First-principles data

crystal; system; functional; remark; H-O distance at the transition state (a bond that the reaction forms) [Å]; O-Si distance at the transition state (a bond that the reaction forms) [Å]; O-H distance at the transition state (a bond that the reaction breaks) [Å]; O-Si distance at the transition state (a bond that the reaction breaks) [Å]; lower bound on the transition state's imaginary frequency [cm-1]
amorphous SiO2 with 4.1 OH per nm²; "reaction nPrCOOH → C4H7O2* + H* (by O-H scission, opening one of the surface's Si-O bonds; nPrCOOH = butanoic acid), 1.45 nm² cell"; r²SCAN+rVV10; "one patch of a glass that a learned potential made; the slab has a lower form"; 0.98; 1.69; 2.18; 1.93; 89